First-principles data

Formula & Symmetry & Functional & Result \\
\hline
PdPt7Cu4 & P-3m1 & r2SCAN & magnetization 0.041 T; P(E$_F$) -9 % \\
Ti5B2Sb & I4/mcm & r2SCAN & magnetization 0.24 T; P(E$_F$) -50 % \\
Y-Pd-In compound Y$_3$Pd$_2$In$_2$ & #65 & r2SCAN & magnetization 0.008 T; P(E$_F$) -1 % \\
Rb$_6$AmO$_6$ (rubidium americium oxide) & #148 & r2SCAN & magnetization 0.13 T \\